formula  symmetry  case  theory  remark  result
[WO2(C2H4NO2)(OH)2]⁻ in aqueous solution  -  distorted octahedral, singlet, ligand bound by 1 amine N and 1 carboxyl O; ligand, in any protonation state: glycinate  ωB97M-V/SMD//B3LYP-D4 with no outer waters  -  q_IAO(W) 2.04 e; intrinsic atomic orbital charge on the glycinate ligand -0.56 e; mean IAO fragment charge per hydroxido ligand -0.47 e; average net charge per oxo ligand from IAO population analysis -0.77 e; IAO partial charge of the most positively charged hydrogen atom 0.401 e
BaGeZn  P6_3/mmc, no. 194  geometry optimized at the r²SCAN level  r²SCAN + Boltzmann transport with a constant relaxation time  this method missed its lab check on Hall coefficients for a constant mean free path; the mean Hall coefficient's sign depends on the scattering that is assumed; so anisotropic that a polycrystal's value can lie far from the mean  low-field Hall coefficient R_0 for H ∥ a at T = 295 K -9.98 ×10⁻¹⁰ m³/C; ordinary weak-field Hall coefficient at 295 K with the field along the c axis (negative for electron-like carriers) 83.9 ×10⁻¹⁰ m³/C; low-field ordinary Hall constant at 295 K, averaged over field directions (positive if hole-like) 21.3 ×10⁻¹⁰ m³/C